{"formula": "LaCuAuSn2", "sg": "P4/nmm", "xc": "r2SCAN", "field gradient Vzz (Cu) [×10²¹ V/m²]": -0.02, "field gradient Vzz (Au) [×10²¹ V/m²]": -10.3}
{"formula": "KHgSnBr5", "sg": "C2/c", "xc": "r2SCAN+rVV10", "field gradient Vzz (Hg) [×10²¹ V/m²]": -9.82, "field gradient's asymmetry (Hg)": 0.45}